Computed values

Crystal	Space group	Method	Bulk modulus [GPa]
Ca11 Cu4 In9	Cmmm	r2SCAN meta-GGA	41